First-principles data

Calculations on the band of the Si-O stretch of OH bonded to Si (mixed with the bend of OH bonded to Si; motion of the slab's own bonds; 5 modes per cell) at the reacting site before the step O-H* + Si(nPr)Cl3 → O-SiCl3* + C3H8 on α-cristobalite SiO2(101) slab bearing 4.9 single silanols (≡Si-OH) per square nanometer of surface (1.6 nm² surface cell) with rev-vdW-DF2 (remark: such values missed their lab check in r2SCAN+rVV10) yield a harmonic wavenumber (intensity-weighted mean) of 894 cm-1.